Calculated properties

Ta-site W in Zr<sub>2</sub>TaRh (space group P4/mmm, tetragonal) (site fraction 1/8) was studied in rev-vdW-DF2, where its average DOS within approximately ±0.4 eV of the Fermi level equals 0.856 states/eV per atom. Ni-site Cr in Ni<sub>2</sub>In<sub>3</sub> (space group P-3m1, trigonal) (site fraction 1/12) was studied in HSE, where its average DOS within approximately ±0.4 eV of the Fermi level equals 0.265 states/eV per atom, its near-E<sub>F</sub> spin polarization equals 0.17 %, its net spin magnetic moment per cell equals 4.32 Bohr magnetons and its largest local spin magnetic moment μ<sub>spin</sub> equals 3.974 Bohr magnetons. Within GGA-PBEsol, Pd<sub>2</sub>Au<sub>3</sub>CuSn<sub>6</sub> (space group P-3m1, trigonal) is found to have an average DOS within approximately ±0.4 eV of the Fermi level of 0.376 states/eV per atom. Within WC, EuB6 (space group Pm-3m) is found to have an average DOS within approximately ±0.4 eV of the Fermi level of 0.523 states/eV per atom, a near-E<sub>F</sub> spin polarization of 91.79 % and a largest local spin magnetic moment μ<sub>spin</sub> of 6.873 Bohr magnetons. The neutral Ta vacancy in Ti<sub>2</sub>WTa<sub>2</sub>C<sub>5</sub> (space group R-3m, rhombohedral) (40-atom simulation cell) was studied in HSE, where its average DOS within approximately ±0.4 eV of the Fermi level equals 0.192 states/eV per atom. A neutral Ag vacancy in SrLa2Ag2Al7 (space group C2/m) (36-atom cell) was studied in HSE, where its average DOS within approximately ±0.4 eV of the Fermi level equals 0.393 states/eV per atom. NbMoCo<sub>5</sub>Al (space group Amm2, orthorhombic) was studied in r²SCAN, where its average DOS within approximately ±0.4 eV of the Fermi level equals 0.818 states/eV per atom. Within r²SCAN, PdNiCu (space group I4mm, tetragonal) is found to have an average DOS within approximately ±0.4 eV of the Fermi level of 0.975 states/eV per atom, a near-E<sub>F</sub> spin polarization of -62.96 % and a largest local spin magnetic moment μ<sub>spin</sub> of 0.712 Bohr magnetons. SrCuSi3 (space group I4mm) was studied in HSE, where its average DOS within approximately ±0.4 eV of the Fermi level equals 0.175 states/eV per atom. Ta substituting for Hf in HfTe3 (space group P21/m) (1 in 8) was studied in r²SCAN, where its average DOS within approximately ±0.4 eV of the Fermi level equals 0.258 states/eV per atom. A neutral H interstitial in Ti4NbMo3C4 (space group R3m) (24-atom cell) was studied in GGA-PBEsol, where its average DOS within approximately ±0.4 eV of the Fermi level equals 0.755 states/eV per atom. The neutral Mo vacancy (site 3 of 3) in ZrMo<sub>3</sub>S<sub>7</sub>Te (space group P3m1, trigonal) (36-atom simulation cell) was studied in rev-vdW-DF2, where its average DOS within approximately ±0.4 eV of the Fermi level equals 0.350 states/eV per atom. The neutral Ge vacancy (site 1 of 3) in Y<sub>2</sub>Pt<sub>3</sub>CuGe<sub>4</sub> (space group P-4m2, tetragonal) (30-atom simulation cell) was studied in r²SCAN, where its average DOS within approximately ±0.4 eV of the Fermi level equals 0.414 states/eV per atom. Within OFR2, Mg-site Cd in MgPt<sub>5</sub>As (space group P4/mmm, tetragonal) (site fraction 1/4) is found to have an average DOS within approximately ±0.4 eV of the Fermi level of 0.443 states/eV per atom. SrIr<sub>2</sub>In<sub>9</sub> (space group P6/mmm, hexagonal) was studied in r²SCAN, where its average DOS within approximately ±0.4 eV of the Fermi level equals 0.246 states/eV per atom. Neutral interstitial Au in Sr<sub>3</sub>Pd<sub>8</sub>Au (space group C2/m, monoclinic) (36-atom simulation cell) was studied in SG4 (remark: doubtful: a label or description may not fit the structure that was computed), where its average DOS within approximately ±0.4 eV of the Fermi level equals 0.634 states/eV per atom.